{"compound": "α-quartz SiO2", "space_group": "P3121", "system": "+1.2% biaxial strain in the (0001) plane", "method": "DFT (PBEsol)", "strain normal to the (0001) plane [%]": -0.139}